Simulation summary

crystal & space group & case & theory & remark & a-axis electron mean free path at 295 K, ρλ/ρ$_{ph}$ [nm] & λ$_{b}$ at 295 K, electron mean free path from (ρλ)_b/ρ$_{ph}$,b [nm] & λ$_{c}$ at 295 K, electron mean free path from (ρλ)_c/ρ$_{ph}$,c [nm] & λ$_{e}$ along a (current-weighted, T = 295 K) [nm] & current-weighted electron mean free path along the b axis at 295 K [nm] & current-weighted average electronic mean free path in the c direction at 295 K [nm] \\
\hline
LiIr$_{3}$ & Imm2, #44 & - & r2SCAN + Boltzmann transport & this method missed its lab check & 6.11 & 4.79 & 5.09 & 6.99 & 5.58 & 5.59 \\
HfAu3 & Pmmn & with the a axis shorter than b & r2SCAN + spin-orbit coupling + Boltzmann transport & the same calculation in r2SCAN missed its lab check & 7.01 & 5.95 & 6.10 & 7.50 & 6.61 & 6.54 \\
Nb$_{5}$B$_{6}$ & Cmmm, #65 & with the a axis shorter than b & r2SCAN + Boltzmann transport & this method missed its lab check & 10.7 & 10.2 & 10.1 & 11.4 & 11.0 & 11.1 \\